Simulation summary

[DFT (PBEsol)] InSe, sheet, -0.8% uniaxial strain along a shortest lattice vector: ΔE vs. the undeformed cell = 0.419 meV atom⁻¹, uniaxial stress (tension positive) = -0.418 N/m